crystal	symmetry	theory	formation energy [eV/atom]
In₂Al₅P₃As₄	R3m	SevenNet-0 (machine-learned potential)	-0.44